Task: estimate the PBEsol on HSE06 geometries result for a substitutional iron impurity at the aluminum site in corundum (Al₂O₃) (charge 0, spin 5/2, about C3 symmetry, nucleus: Al with 6 O at 1.84 to 1.97 Å, 3.22 Å from the atom with the most spin, mean of 3 alike).
Answer: ²⁷Al CQ 1.96 MHz and ∫(ρ↑ − ρ↓) dV over the atom's Voronoi cell 0.005 electrons

Task: estimate the DD-PBE0 on HSE06 geometries result for a carbon interstitial in wurtzite AlN (P6₃mc, #186) (charge 0, spin 1, about Cs symmetry, nucleus: Al with 3 N at 1.86 to 1.87 Å and 1 C at 1.91 Å, 1.91 Å from the atom with the most spin, mean of 2 alike) (remark: the ground state is unsure).
Answer: ²⁷Al CQ 5.51 MHz and ∫(ρ↑ − ρ↓) dV over the atom's Voronoi cell 0.082 electrons